Calculated properties

[PBEsol] rhombohedral AlBiO3 (remark: without LO-TO splitting): maximum zone-center phonon frequency (no LO-TO splitting) = 720 cm^-1
[PBEsol] Co2CaSi2 in I4/mmm, tetragonal (remark: without LO-TO splitting): maximum zone-center phonon frequency (no LO-TO splitting) = 404 cm^-1
[PBEsol] HfTiGe2O8 in Cmm2 (remark: without LO-TO splitting): maximum zone-center phonon frequency (no LO-TO splitting) = 805 cm^-1
[PET-OMat-S (machine-learned potential)] alpha-IrV in Cmmm, orthorhombic (remark: without LO-TO splitting): maximum zone-center phonon frequency (no LO-TO splitting) = 310 cm^-1
[PBEsol] Cd5ZnSeS3Te2 in Cm, -2% biaxial strain in the (010) plane (remark: without LO-TO splitting): maximum zone-center phonon frequency (no LO-TO splitting) = 303 cm^-1
[PBEsol] ordered Cd0.5Zn0.5Te in R3m, rhombohedral (remark: without LO-TO splitting): maximum zone-center phonon frequency (no LO-TO splitting) = 178 cm^-1
[r2SCAN] BaPt3Cu2 in P6/mmm (remark: without LO-TO splitting): maximum zone-center phonon frequency (no LO-TO splitting) = 242 cm^-1
[r2SCAN] θ-Al2Cu in I4/mcm (remark: without LO-TO splitting): maximum zone-center phonon frequency (no LO-TO splitting) = 333 cm^-1
[PBEsol] Co2WTa3 in Fmm2, orthorhombic, +1.5% biaxial strain in the (001) plane, other dimensions held (remark: without LO-TO splitting): maximum zone-center phonon frequency (no LO-TO splitting) = 332 cm^-1
[r2SCAN] Cd2PbSeTe2 in Cm, monoclinic (remark: without LO-TO splitting): maximum zone-center phonon frequency (no LO-TO splitting) = 180 cm^-1
[r2SCAN] ordered AlP0.5Sb0.5 in R3m, rhombohedral (remark: without LO-TO splitting): maximum zone-center phonon frequency (no LO-TO splitting) = 436 cm^-1
[PBEsol] Mg4SnSe2Te3 in R3m, -2% biaxial strain in the (0001) plane (remark: without LO-TO splitting): maximum zone-center phonon frequency (no LO-TO splitting) = 298 cm^-1